Relaxed structures from a DFT study of Hf(CH3O)(MeCp)2(CH3) adsorbed on Hf/N-terminated HfN(100)

They can include metastable forms and reference structures, such as a clean host or a free molecule. Learned potentials proposed many of the starting structures, and made any amorphous part.

A slab (C14H20Hf61N60O, net moment 0.5 μB), relaxed in rev-vdW-DF2 with the first 60 atoms held:
156
Lattice="13.205 0 0 -6.2141 11.6514 0 0 0 27.5" pbc="T T F"
N 0.01 0 6
Hf 8.166 0.388 6
N 3.117 0.777 6
Hf 11.273 1.165 6
N 6.224 1.554 6
Hf 1.175 1.942 6
N 9.331 2.33 6
Hf 4.282 2.719 6
N -0.767 3.107 6
Hf 7.389 3.495 6
N 2.34 3.884 6
Hf 10.496 4.272 6
N 5.447 4.661 6
Hf 0.398 5.049 6
N 8.554 5.437 6
Hf 3.505 5.826 6
N -1.544 6.214 6
Hf 6.613 6.603 6
N 1.563 6.991 6
Hf -3.485 7.379 6
N 4.671 7.768 6
Hf -0.378 8.156 6
N 7.778 8.544 6
Hf 2.729 8.933 6
N -2.32 9.321 6
Hf 5.836 9.71 6
N 0.787 10.098 6
Hf -4.262 10.486 6
N 3.894 10.875 6
Hf -1.155 11.263 6
Hf 0.01 0 8.265
N 8.166 0.388 8.265
Hf 3.117 0.777 8.265
N 11.273 1.165 8.265
Hf 6.224 1.554 8.265
N 1.175 1.942 8.265
Hf 9.331 2.33 8.265
N 4.282 2.719 8.265
Hf -0.767 3.107 8.265
N 7.389 3.495 8.265
Hf 2.34 3.884 8.265
N 10.496 4.272 8.265
Hf 5.447 4.661 8.265
N 0.398 5.049 8.265
Hf 8.554 5.437 8.265
N 3.505 5.826 8.265
Hf -1.544 6.214 8.265
N 6.613 6.603 8.265
Hf 1.563 6.991 8.265
N -3.485 7.379 8.265
Hf 4.671 7.768 8.265
N -0.378 8.156 8.265
Hf 7.778 8.544 8.265
N 2.729 8.933 8.265
Hf -2.32 9.321 8.265
N 5.836 9.71 8.265
Hf 0.787 10.098 8.265
N -4.262 10.486 8.265
Hf 3.894 10.875 8.265
N -1.155 11.263 8.265
Hf 8.166 0.39 10.528
Hf 11.27 1.165 10.528
Hf 1.177 1.94 10.532
Hf 4.284 2.716 10.53
Hf 7.388 3.494 10.529
Hf 10.502 4.281 10.533
Hf 0.39 5.056 10.535
Hf 3.505 5.825 10.533
Hf 6.613 6.606 10.534
Hf -3.471 7.39 10.543
Hf -0.398 8.152 10.539
Hf 2.728 8.931 10.533
Hf 5.837 9.708 10.535
Hf -4.251 10.476 10.534
Hf -1.166 11.25 10.535
N 3.116 0.773 10.562
N 6.22 1.545 10.573
N 9.333 2.336 10.569
N -0.766 3.107 10.568
N 2.338 3.884 10.571
N 5.448 4.661 10.57
N 8.557 5.443 10.567
N -1.545 6.216 10.557
N 1.558 6.992 10.554
N 4.67 7.768 10.562
N 7.784 8.544 10.555
N -2.32 9.32 10.601
N 0.781 10.095 10.57
N 3.893 10.874 10.571
N -6.2 11.648 10.568
Hf 0.001 0.007 12.713
Hf 3.115 0.782 12.715
Hf 6.228 1.562 12.722
Hf 9.331 2.327 12.722
Hf -0.765 3.103 12.721
Hf 2.341 3.882 12.722
Hf 5.443 4.659 12.725
Hf 8.547 5.429 12.71
Hf 1.569 6.988 12.709
Hf 4.667 7.767 12.714
Hf 7.765 8.542 12.72
Hf 0.797 10.104 12.712
Hf 3.896 10.877 12.725
N 10.491 4.264 12.843
N 0.406 5.043 12.847
Hf -1.541 6.198 12.767
N -3.497 7.38 12.833
N -0.368 8.169 12.825
N -4.271 10.489 12.817
N -1.15 11.266 12.832
N 8.168 0.391 12.857
N 11.272 1.166 12.858
N 1.173 1.94 12.858
N 4.284 2.717 12.86
N 7.388 3.494 12.856
N 3.504 5.825 12.863
N 6.609 6.6 12.859
N 2.728 8.934 12.856
Hf -2.32 9.318 12.875
N 5.834 9.711 12.861
H -0.76 6.921 14.813
H -2.524 6.363 14.876
H -4.848 9.315 15.043
H 1.729 7.89 15.123
H -3.471 11.3 15.077
H 7.225 7.889 15.183
O -2.413 9.495 15.161
C -1.575 6.496 15.428
H -1.709 11.449 15.467
C -2.615 10.835 15.617
H 1.083 6.303 15.715
C 7.742 8.699 15.733
H -1.261 5.529 15.85
H 0.457 10.045 15.915
C 1.487 7.284 16.018
H 6.959 9.363 16.132
H 8.875 6.012 16.154
H 2.447 7.093 16.524
H -2.879 10.855 16.691
C 8.584 8.115 16.824
C 0.211 9.415 16.771
C 9.048 6.783 16.904
C 0.567 8.053 16.914
Hf -2.03 8.199 16.871
C -0.506 9.833 17.928
C -4.181 8.793 18
C -3.447 6.609 18.127
H -0.855 10.841 18.139
C 0.029 7.6 18.157
H -4.428 9.818 18.27
H -3.005 5.682 18.483
H 0.15 6.601 18.57
C -3.486 7.852 18.818
C -0.6 8.707 18.797
H -3.112 8.039 19.819
H -1.023 8.71 19.795

A slab (C14H20Hf61N60O), relaxed in rev-vdW-DF2 with the first 60 atoms held:
156
Lattice="13.205 0 0 -6.2141 11.6514 0 0 0 27.5" pbc="T T F"
N 0.01 0 6
Hf 8.166 0.388 6
N 3.117 0.777 6
Hf 11.273 1.165 6
N 6.224 1.554 6
Hf 1.175 1.942 6
N 9.331 2.33 6
Hf 4.282 2.719 6
N -0.767 3.107 6
Hf 7.389 3.495 6
N 2.34 3.884 6
Hf 10.496 4.272 6
N 5.447 4.661 6
Hf 0.398 5.049 6
N 8.554 5.437 6
Hf 3.505 5.826 6
N -1.544 6.214 6
Hf 6.613 6.603 6
N 1.563 6.991 6
Hf -3.485 7.379 6
N 4.671 7.768 6
Hf -0.378 8.156 6
N 7.778 8.544 6
Hf 2.729 8.933 6
N -2.32 9.321 6
Hf 5.836 9.71 6
N 0.787 10.098 6
Hf -4.262 10.486 6
N 3.894 10.875 6
Hf -1.155 11.263 6
Hf 0.01 0 8.265
N 8.166 0.388 8.265
Hf 3.117 0.777 8.265
N 11.273 1.165 8.265
Hf 6.224 1.554 8.265
N 1.175 1.942 8.265
Hf 9.331 2.33 8.265
N 4.282 2.719 8.265
Hf -0.767 3.107 8.265
N 7.389 3.495 8.265
Hf 2.34 3.884 8.265
N 10.496 4.272 8.265
Hf 5.447 4.661 8.265
N 0.398 5.049 8.265
Hf 8.554 5.437 8.265
N 3.505 5.826 8.265
Hf -1.544 6.214 8.265
N 6.613 6.603 8.265
Hf 1.563 6.991 8.265
N -3.485 7.379 8.265
Hf 4.671 7.768 8.265
N -0.378 8.156 8.265
Hf 7.778 8.544 8.265
N 2.729 8.933 8.265
Hf -2.32 9.321 8.265
N 5.836 9.71 8.265
Hf 0.787 10.098 8.265
N -4.262 10.486 8.265
Hf 3.894 10.875 8.265
N -1.155 11.263 8.265
Hf 8.147 0.38 10.527
Hf 11.268 1.166 10.525
Hf 1.187 1.937 10.521
Hf 4.285 2.697 10.514
Hf 7.383 3.477 10.528
Hf 10.496 4.271 10.52
Hf 0.398 5.043 10.531
Hf 3.505 5.818 10.534
Hf 6.614 6.603 10.524
Hf -3.472 7.4 10.531
Hf -0.387 8.178 10.538
Hf 2.72 8.933 10.531
Hf 5.835 9.703 10.524
Hf -4.235 10.492 10.527
N 3.122 0.773 10.596
N 6.221 1.554 10.562
N 9.324 2.325 10.565
N -0.764 3.101 10.561
N 2.347 3.876 10.572
N 5.446 4.65 10.562
N 8.557 5.44 10.577
N -1.543 6.22 10.563
N 1.559 6.991 10.561
N 4.667 7.764 10.565
N 7.786 8.552 10.568
N -2.32 9.331 10.591
N 0.779 10.101 10.582
N 3.888 10.872 10.563
N -6.195 11.648 10.568
Hf -1.158 11.267 10.672
Hf 9.348 2.329 12.71
Hf -0.777 3.107 12.71
Hf 2.343 3.88 12.732
Hf 5.445 4.675 12.703
Hf 8.554 5.436 12.716
Hf -1.539 6.196 12.706
Hf 1.567 6.959 12.704
Hf 4.676 7.76 12.717
Hf 7.765 8.54 12.71
Hf 3.911 10.877 12.705
Hf 6.976 11.644 12.702
N 8.198 0.393 12.821
Hf 6.241 1.574 12.836
N 1.141 1.934 12.775
N 4.285 2.739 12.761
N 7.399 3.51 12.825
N -3.497 7.366 12.817
N -0.371 8.117 12.825
N 2.749 8.915 12.824
Hf 0.821 10.065 12.807
N -4.288 10.49 12.793
Hf 3.083 0.821 12.857
N 11.273 1.163 12.859
N 10.492 4.272 12.854
N 0.396 5.037 12.871
N 3.51 5.817 12.868
N 6.618 6.601 12.857
Hf -2.313 9.314 12.878
N 5.837 9.703 12.857
N -1.162 11.285 12.938
H 1.713 2.818 14.935
H 1.846 9.439 14.854
O 5.961 1.576 14.955
H -2.697 8.349 15.006
H 1.939 0.168 15.09
H -0.308 7.469 15.244
Hf -0.966 11.198 15.174
C -2.664 9.422 15.307
H -3.712 9.765 15.322
C 2.707 0.87 15.441
C 2.503 2.293 15.482
H 6.008 3.577 15.496
C 1.144 9.932 15.546
H 8.222 0.34 15.724
H 7.55 2.698 15.693
C 6.451 2.604 15.79
C 1.354 11.223 16.131
C -0.096 7.759 16.286
H 4.112 4.802 16.352
C 0.232 9.213 16.39
H -2.362 9.327 16.359
C 3.521 0.546 16.613
C 3.214 2.838 16.573
H 2.366 4.819 16.646
H 0.758 7.152 16.635
H 6.188 2.421 16.84
C 3.301 4.295 16.907
H -0.964 7.489 16.904
H -2.821 11.264 17.166
C 3.793 1.777 17.278
C 0.525 11.329 17.265
C -0.168 10.096 17.417
H 6.636 0.545 17.91
H 3.491 4.453 17.979
H 4.351 1.876 18.21
H -0.878 9.861 18.208

A slab (C14H20Hf61N60O, net moment 0.6 μB), relaxed in rev-vdW-DF2 with the first 60 atoms held:
156
Lattice="13.205 0 0 -6.2141 11.6514 0 0 0 27.5" pbc="T T F"
N 0.01 0 6
Hf 8.166 0.388 6
N 3.117 0.777 6
Hf 11.273 1.165 6
N 6.224 1.554 6
Hf 1.175 1.942 6
N 9.331 2.33 6
Hf 4.282 2.719 6
N -0.767 3.107 6
Hf 7.389 3.495 6
N 2.34 3.884 6
Hf 10.496 4.272 6
N 5.447 4.661 6
Hf 0.398 5.049 6
N 8.554 5.437 6
Hf 3.505 5.826 6
N -1.544 6.214 6
Hf 6.613 6.603 6
N 1.563 6.991 6
Hf -3.485 7.379 6
N 4.671 7.768 6
Hf -0.378 8.156 6
N 7.778 8.544 6
Hf 2.729 8.933 6
N -2.32 9.321 6
Hf 5.836 9.71 6
N 0.787 10.098 6
Hf -4.262 10.486 6
N 3.894 10.875 6
Hf -1.155 11.263 6
Hf 0.01 0 8.265
N 8.166 0.388 8.265
Hf 3.117 0.777 8.265
N 11.273 1.165 8.265
Hf 6.224 1.554 8.265
N 1.175 1.942 8.265
Hf 9.331 2.33 8.265
N 4.282 2.719 8.265
Hf -0.767 3.107 8.265
N 7.389 3.495 8.265
Hf 2.34 3.884 8.265
N 10.496 4.272 8.265
Hf 5.447 4.661 8.265
N 0.398 5.049 8.265
Hf 8.554 5.437 8.265
N 3.505 5.826 8.265
Hf -1.544 6.214 8.265
N 6.613 6.603 8.265
Hf 1.563 6.991 8.265
N -3.485 7.379 8.265
Hf 4.671 7.768 8.265
N -0.378 8.156 8.265
Hf 7.778 8.544 8.265
N 2.729 8.933 8.265
Hf -2.32 9.321 8.265
N 5.836 9.71 8.265
Hf 0.787 10.098 8.265
N -4.262 10.486 8.265
Hf 3.894 10.875 8.265
N -1.155 11.263 8.265
Hf 8.169 0.386 10.534
Hf 11.285 1.154 10.536
Hf 1.17 1.925 10.537
Hf 4.279 2.714 10.533
Hf 7.388 3.496 10.529
Hf 10.497 4.272 10.531
Hf 0.399 5.048 10.529
Hf 3.504 5.825 10.529
Hf 6.62 6.612 10.531
Hf -3.495 7.383 10.532
Hf -0.376 8.153 10.529
Hf 2.731 8.937 10.534
Hf 5.851 9.721 10.543
Hf -4.28 10.489 10.544
Hf -1.16 11.267 10.534
N 0.009 0.001 10.602
N 3.111 0.772 10.553
N 6.226 1.554 10.567
N 9.336 2.328 10.566
N -0.765 3.103 10.566
N 2.336 3.876 10.569
N 5.448 4.664 10.572
N 8.554 5.438 10.567
N -1.547 6.216 10.57
N 1.566 6.992 10.567
N 4.675 7.773 10.568
N 7.777 8.548 10.563
N -2.325 9.323 10.566
N 0.784 10.099 10.567
N 3.901 10.874 10.554
Hf 3.129 0.778 12.722
Hf 6.228 1.555 12.719
Hf 9.323 2.338 12.712
Hf -0.769 3.116 12.715
Hf 2.344 3.896 12.714
Hf 5.449 4.658 12.724
Hf 8.557 5.435 12.72
Hf -1.543 6.214 12.722
Hf 1.56 6.99 12.723
Hf 4.664 7.76 12.71
Hf -2.312 9.316 12.707
Hf 0.784 10.098 12.718
Hf 3.883 10.872 12.721
N 11.267 1.171 12.823
N 1.178 1.95 12.823
N 6.607 6.595 12.842
N -3.477 7.375 12.847
Hf 7.782 8.531 12.775
N 5.825 9.711 12.831
N -4.254 10.493 12.831
N 8.165 0.391 12.859
N 4.284 2.721 12.858
N 7.389 3.497 12.857
N 10.495 4.271 12.859
N 0.401 5.049 12.859
N 3.506 5.825 12.856
N -0.378 8.155 12.855
N 2.725 8.93 12.858
N -1.152 11.261 12.858
Hf -6.203 11.649 12.875
H 6.771 8.754 14.864
H -4.63 9.182 14.87
H 2.281 1.137 15
H 4.458 11.61 15.022
O -0.033 0.191 15.182
H 3.931 0.372 15.16
H 11.873 1.84 15.235
H 3.384 10.142 15.169
H 0.427 2.238 15.324
C 7.704 8.828 15.454
C -0.35 1.512 15.636
C 3.11 0.885 15.697
C 3.856 10.982 15.713
H 7.935 7.844 15.89
H 3.513 1.842 16.063
H 3.04 11.621 16.086
H -2.869 9.648 16.25
H 5.008 8.322 16.264
H -0.417 1.548 16.74
C 2.62 0.025 16.819
C 4.699 10.454 16.831
Hf 7.284 10.545 16.908
C 5.165 9.128 16.98
C -3.384 10.287 16.967
C 1.911 0.477 17.972
C 5.119 11.187 17.982
H 11.077 0.571 18.201
H 1.65 1.511 18.189
C 5.856 9.014 18.22
C -3.935 9.863 18.209
H 6.298 8.107 18.624
H -3.897 8.855 18.614
C -4.485 11.013 18.843
C 5.805 10.288 18.851
H 6.167 10.524 19.846
H -4.909 11.052 19.84

A slab (C14H20Hf61N60O), relaxed in rev-vdW-DF2 with the first 60 atoms held:
156
Lattice="13.205 0 0 -6.2141 11.6514 0 0 0 27.5" pbc="T T F"
N 0.01 0 6
Hf 8.166 0.388 6
N 3.117 0.777 6
Hf 11.273 1.165 6
N 6.224 1.554 6
Hf 1.175 1.942 6
N 9.331 2.33 6
Hf 4.282 2.719 6
N -0.767 3.107 6
Hf 7.389 3.495 6
N 2.34 3.884 6
Hf 10.496 4.272 6
N 5.447 4.661 6
Hf 0.398 5.049 6
N 8.554 5.437 6
Hf 3.505 5.826 6
N -1.544 6.214 6
Hf 6.613 6.603 6
N 1.563 6.991 6
Hf -3.485 7.379 6
N 4.671 7.768 6
Hf -0.378 8.156 6
N 7.778 8.544 6
Hf 2.729 8.933 6
N -2.32 9.321 6
Hf 5.836 9.71 6
N 0.787 10.098 6
Hf -4.262 10.486 6
N 3.894 10.875 6
Hf -1.155 11.263 6
Hf 0.01 0 8.265
N 8.166 0.388 8.265
Hf 3.117 0.777 8.265
N 11.273 1.165 8.265
Hf 6.224 1.554 8.265
N 1.175 1.942 8.265
Hf 9.331 2.33 8.265
N 4.282 2.719 8.265
Hf -0.767 3.107 8.265
N 7.389 3.495 8.265
Hf 2.34 3.884 8.265
N 10.496 4.272 8.265
Hf 5.447 4.661 8.265
N 0.398 5.049 8.265
Hf 8.554 5.437 8.265
N 3.505 5.826 8.265
Hf -1.544 6.214 8.265
N 6.613 6.603 8.265
Hf 1.563 6.991 8.265
N -3.485 7.379 8.265
Hf 4.671 7.768 8.265
N -0.378 8.156 8.265
Hf 7.778 8.544 8.265
N 2.729 8.933 8.265
Hf -2.32 9.321 8.265
N 5.836 9.71 8.265
Hf 0.787 10.098 8.265
N -4.262 10.486 8.265
Hf 3.894 10.875 8.265
N -1.155 11.263 8.265
Hf 8.167 0.393 10.528
Hf 11.278 1.18 10.522
Hf 1.17 1.965 10.52
Hf 4.27 2.729 10.534
Hf 7.394 3.49 10.53
Hf 10.521 4.28 10.516
Hf 3.484 5.819 10.526
Hf 6.612 6.606 10.523
Hf -3.464 7.372 10.528
Hf -0.373 8.132 10.531
Hf 2.721 8.92 10.53
Hf 5.837 9.707 10.522
Hf -4.263 10.485 10.523
Hf -1.151 11.267 10.525
N 0.011 0.01 10.565
N 3.111 0.782 10.565
N 6.22 1.559 10.568
N 9.339 2.34 10.57
N -0.76 3.116 10.593
N 2.338 3.881 10.579
N 5.444 4.663 10.571
N 8.563 5.436 10.566
N -1.548 6.212 10.57
N 1.558 6.98 10.578
N 4.666 7.762 10.561
N 7.787 8.54 10.565
N -2.313 9.318 10.569
N 0.786 10.093 10.564
N 3.894 10.875 10.573
Hf 0.391 5.051 10.668
Hf 3.123 0.763 12.704
Hf 6.23 1.557 12.719
Hf 9.322 2.332 12.726
Hf 5.464 4.665 12.714
Hf 8.545 5.439 12.704
Hf 4.698 7.77 12.704
Hf 7.78 8.544 12.714
Hf -2.324 9.335 12.71
Hf 0.781 10.122 12.709
Hf 3.896 10.872 12.712
Hf -6.199 11.623 12.7
N 11.276 1.138 12.789
N 1.174 1.915 12.787
N 4.29 2.712 12.843
N 10.481 4.269 12.756
N 3.537 5.832 12.816
Hf 1.585 7.025 12.802
N -3.503 7.391 12.816
N -0.387 8.193 12.82
N 2.74 8.954 12.825
N 8.172 0.391 12.863
Hf -0.813 3.079 12.852
N 7.395 3.5 12.866
Hf 2.361 3.881 12.86
N 0.39 5.035 12.931
Hf -1.546 6.231 12.877
N 6.619 6.605 12.856
N 5.837 9.709 12.853
N -4.26 10.486 12.859
N -1.154 11.27 12.858
H 2.436 7.816 14.815
H 10.415 1.78 14.992
H -0.113 1.976 14.999
O 2.086 3.82 14.981
H -2.846 5.467 15.031
Hf 0.425 5.218 15.168
C -1.917 6.036 15.219
C -0.795 2.719 15.442
H 3.757 2.714 15.499
H -2.192 7.08 15.451
C 1.827 7.199 15.495
C 10.996 2.495 15.583
H -0.131 8.296 15.557
H 2.183 1.954 15.904
C 2.732 2.914 15.857
C 0.548 7.582 16.017
H -1.606 5.615 16.198
H 3.361 5.782 16.312
C 2.385 6.254 16.418
C -0.383 3.443 16.647
H 8.521 2.354 16.828
C 10.533 3.124 16.756
H 8.616 4.124 16.776
H 2.794 3.326 16.878
H 0.596 3.298 17.108
C 9.102 3.22 17.184
C 0.322 6.842 17.195
C -1.561 3.657 17.423
C 1.47 6.037 17.469
H -0.577 6.881 17.809
H 9.01 3.266 18.279
H -1.598 4.171 18.385
H 2.582 4.599 18.637
C 1.693 5.239 18.716
H 0.832 4.603 18.966
H 1.854 5.915 19.571
